Calculated properties

Formula  Space group  Case  Theory  Remark  Result
In3Ga2AlN6  P3m1  -  HSE06@PBE  -  theoretical largest E<sub>g</sub> near the Fermi energy 1.352 eV; theoretical energy gap between occupied and unoccupied states 1.352 eV
1T-PtSSe  -  2D sheet, N = 4 layers  PBE+D3(BJ)  doubtful  work function φ 5.61 eV
C<sub>4</sub>HfTa<sub>3</sub>  Pm-3m, No. 221  P<sub>C</sub> (next to 2 Hf and 4 Ta), 1/16 substitution  GGA-PBE  doubtful  energy of substitution 1.69 eV
Mn<sub>2</sub>Na<sub>14</sub>O<sub>9</sub>  P-3, No. 147  V<sub>O</sub><sup>×</sup> (site 2 of 3), 25 atoms per supercell  HSE  -  theoretical largest E<sub>g</sub> near the Fermi energy 0.895 eV; theoretical energy gap between occupied and unoccupied states 0.895 eV; cell spin magnetic moment 10 Bohr magnetons; largest on-site spin moment 4.421 Bohr magnetons
O<sub>6</sub>SnSr<sub>2</sub>Ti  I4/m, No. 87  (100) surface plane, 8.5-Å-thick slab  r²SCAN  -  VBM depth below vacuum 6.45 eV
ordered Cd<sub>0.5</sub>Zn<sub>0.5</sub>O  P3m1, No. 156  -  AM05  -  mean atomic volume 14.0 Å³ per atom
PdSi<sub>2</sub>Ti  P2<sub>1</sub>/m, No. 11  (010) surface plane, 3.5-Å-thick slab  GGA-PBE  -  work function φ 4.56 eV
MoNbS<sub>4</sub>  -  As<sub>S</sub> (next to 2 Mo and 1 Nb) in a sheet, As doping level: 12.5%  r2SCAN+rVV10  -  work function φ 6.08 eV